First-principles data

## reaction Ru(Me-amd)2(CO)2* + O* → Ru(Me-amd)2(CO)* + CO2* on Ru(10-15) precovered with 5.9 O per nm², 1.69 nm² cell, Me-amd: N,N'-dimethylacetamidinate
rev-vdW-DF2 results
remark: this method missed its lab check on clean surfaces' barriers; the layer rearranges into a higher form than its reference, and a lower one may exist; the search may have missed a lower arrangement of the layer; the barrier may be too low, as DFT didn't follow the whole path; DFT didn't follow the whole path
activation barrier from the separately adsorbed reactants: 1.63 eV